Calculated properties

1. hexagonal K₂LuTe₂Cl [P6₃/mmc]: hybrid DFT (HSE06) calculated band gap 2.2 eV